Cs2NaVI6 (P-3m1), +4.5% shear strain between [1-100] and [0001] | WC (remark: doubtful: the average over energy may be far from the value at the Fermi level itself, and can even change the other way) | density of states within about 0.2 eV of the Fermi level 0.730 states/eV per atom
Ge3TeSSe4 (#156), in the unit cell of Pt3TeSSe4 | vdW-DF-C09 | density of states within about 0.2 eV of the Fermi level 0.427 states/eV per atom
AgF<sub>2</sub> (Immm), biaxially strained by +3% in the (010) plane | MS-B86bl | density of states within about 0.2 eV of the Fermi level 0.477 states/eV per atom | mean Fermi velocity 2.454 10⁵ m/s
Hf<sub>2</sub>VSe<sub>3</sub>Te<sub>3</sub> (P3m1) | r2SCAN+rVV10 | density of states within about 0.2 eV of the Fermi level 0.353 states/eV per atom | spin polarisation near the Fermi level 58.18 % | largest spin moment on one atom 1.637 μB
CsRb<sub>3</sub>Rh<sub>2</sub>Sb<sub>4</sub> (Amm2) | GGA-PBEsol (remark: doubtful) | density of states within about 0.2 eV of the Fermi level 0.462 states/eV per atom
α-Pt<sub>2</sub>Si, +1% strain applied along the [110] axis | GGA-PBEsol | density of states within about 0.2 eV of the Fermi level 0.264 states/eV per atom | mean Fermi velocity 9.905 10⁵ m/s | energy relative to the unstrained cell 1.626 meV/atom | uniaxial stress, positive in tension 3.310 GPa
LaLi<sub>5</sub> (F-43m) | GGA-PBEsol | density of states within about 0.2 eV of the Fermi level 0.598 states/eV per atom | shear modulus (Hill average) 9.95 GPa | Young's modulus (Hill average) 25.24 GPa | elastic constant C11 29.97 GPa | elastic constant C12 12.24 GPa | elastic constant C44 10.74 GPa
LaIrAg (Imma), keeping the LaIrCu lattice | HISS+SOC | density of states within about 0.2 eV of the Fermi level 0.255 states/eV per atom